Simulation summary

compound, symmetry, system, theory, remark, net Bader charge of fluorine [e], d_min(F-Ta) [Å], expansion perpendicular to the sheet [Å]
TaN, P-6m2, "cleavage through a sheet of F on N sites in the (10-10) plane, WC-type structure, 2.95 F per nm² or 1 per 4 primitive cells of the plane, neutral cell, cut between atomic planes 1.70 Å apart, with N outermost on one side and Ta on the other, with F in the crystal before cleaving", r2SCAN, r2SCAN probably overstates the clean faces' magnetism, -0.86, 2.302, 0.04